Calculated properties

Compound, Space group, Case, Method, Remark, Result
Ca2Bi2O2Se3, "C2/m, #12", free holes, HSE06 + SOC, -, "highest power factor over relaxation time (with a coefficient of at least 100 microvolt per K, 300 K) 3.6 ×10¹⁰ W/(m K² s); highest power factor over relaxation time (with a coefficient of at least 100 microvolt per K, 600 K) 22 ×10¹⁰ W/(m K² s)"
Ba2SrCaSe4, "P2/m, #10", n-type carriers, HSE06 + SOC, -, highest power factor over relaxation time (300 K) 9.6 ×10¹⁰ W/(m K² s); highest power factor over relaxation time (600 K) 28 ×10¹⁰ W/(m K² s); highest power factor over relaxation time (900 K) 51 ×10¹⁰ W/(m K² s)
fibrous red phosphorus (P), -, -, r2SCAN+rVV10, -, rms displacement along one axis at 298 K (P) 0.129 Å
FeNbMoO6, "P42nm, #102", -, r2SCAN+U, -, energy of formation -2.3 eV per atom
BaMoF7, "P21/m, #11", -, r2SCAN+U, has imaginary modes, most imaginary phonon frequency -68 cm-1; highest phonon frequency 662 cm-1; highest longitudinal phonon frequency at gamma 662 cm-1
luzonite-type In0.25Ga0.75P, "P-43m, #215", -, DFT-r2SCAN, -, band edge's slope at 300 K (conduction edge at a fixed lattice) -0.18 meV/K; band edge's zero point shift (conduction edge at a fixed lattice) -30 meV; band edge's shift at 300 K (conduction edge at a fixed lattice) -67 meV
EuBi2O4Br, "P4/mmm, #123", -, r2SCAN and HSE06, -, highest polar longitudinal frequency 524 cm-1
KZn(CO3)F, "P-6c2, #188", n-type carriers, HSE06 + SOC, -, Seebeck coefficient at 300 K (doping 1e+18 per cm³) -425 μV/K; Seebeck coefficient at 300 K (doping 1e+19 per cm³) -232 μV/K; Seebeck coefficient at 300 K (doping 1e+20 per cm³) -79 μV/K